{"compound": "Nb6GaC4", "space_group": "Cmcm", "method": "DFT (r2SCAN)", "magnetic moment per atom [μB/atom]": 0.0}
{"compound": "Sc2Ni2In", "space_group": "P4/mbm", "system": "compare: mixture", "method": "PBEsol against the same mixture relaxed again", "PBEsol energy relative to the mixture of competing phases [meV per atom]": 12}
{"compound": "ScPtGe", "space_group": "Pnma", "system": "(100)-oriented surface", "method": "DFT (r2SCAN)", "γ_surf [J/m^2]": 1.5}
{"compound": "La3SiBr3", "space_group": "Pm-3m", "method": "r2SCAN+rVV10", "crystallographic density Dx [g cm⁻³]": 5.05, "energy relative to competing phases [meV per atom]": 63, "cohesive energy Ec [eV/atom]": 4.79, "Fermi-level density of states [per eV per atom]": 0.40}
{"compound": "K2AgVS4", "space_group": "Fddd", "method": "an optimally tuned hybrid (PBE-based, with a spin-orbit correction)", "computed difference between the minimum direct gap and the fundamental gap with the optimally tuned hybrid functional [eV]": 0.08}
{"compound": "Ti4GaAlN2", "space_group": "P-6m2", "system": "(0001)-oriented surface, slab: large", "method": "RPBE", "adsorption energy of atomic chlorine at the GGA-RPBE level [eV]": -2.69, "OH adsorption energy (RPBE) [eV]": -2.30, "Cl adsorption energy minus OH adsorption energy (RPBE) [eV]": -0.387}
{"compound": "Rh3CuAl2", "space_group": "P4/mmm", "method": "RPBE", "adsorption energy of atomic hydrogen at the GGA-RPBE level [eV]": -0.44}
{"compound": "Mn5FeCo6", "space_group": "Cmmm", "system": "(010) surface", "method": "DFT (r2SCAN)", "remark": "on the MnFeCo2 side of (010), O next to Fe and Mn, H to Co and Fe", "dissociative chemisorption energy of H2O with fragments on neighbouring sites at the r²SCAN level [eV]": -1.91}
{"compound": "CaAl2Si2", "space_group": "I4/mmm", "method": "DFT (r2SCAN)", "computed E_gap [eV]": 0.0, "lab value": "CaAl2Si2 (CaAl2Si2 type, P-3m1): band gap = 0 eV (a metal, no gap)"}
{"compound": "calcium-ferrite-type CaGa2O4", "space_group": "Pnma", "system": "(101)-oriented surface", "method": "r2SCAN+rVV10", "γ_surf [J/m^2]": 1.6}
{"compound": "PtGe64", "space_group": "R-3m", "system": "(01-12)-oriented surface", "method": "DFT (r2SCAN)", "γ_surf [J/m^2]": 1.1}
{"compound": "ordered ZnTe0.75Se0.25", "space_group": "P-43m", "system": "P interstitial", "method": "r2SCAN+rVV10, against HSE06's band edges", "depth of the donor charge transition level from the CBM [eV]": 1.57, "acceptor ionization energy ΔEA from the valence band edge [eV]": 1.21, "ionisation energy of the defect's deepest level with respect to the closer band edge [eV]": 0.87}
{"compound": "WFeP", "space_group": "Pnma", "method": "DFT-PBEsol", "shear modulus [GPa]": 128, "Young's modulus E [GPa]": 339}
{"compound": "RbAlF4", "space_group": "Pmmn", "method": "hybrid DFT (HSE06)", "computed E_gap [eV]": 9.6}
{"compound": "Sr2Ir3O8", "space_group": "C2/m", "system": "(100)-oriented surface", "method": "DFT (r2SCAN)", "adsorption energy for H2O bound to a cationic metal or metalloid centre [eV]": -0.98, "adsorption energy for NH3 bound to a cationic metal or metalloid centre [eV]": -0.94, "cation-site adsorption energy of H2O relative to that of NH3 [eV]": -0.04}
{"compound": "Ir2GaGe2", "space_group": "P-3m1", "system": "(0001)-oriented surface", "method": "DFT (r2SCAN)", "γ_surf [J/m^2]": 0.9}